DFT results

Ba₂SrZr₃O₉ (P6₃/mmc); DFT (PBEsol) (remark: doubtful: the cell and its end members may not have kept one structure); energy of mixing ΔE_mix (reference states: BaZrO₃ and SrZrO₃, both in space group P63/mmc): 8.166 meV atom⁻¹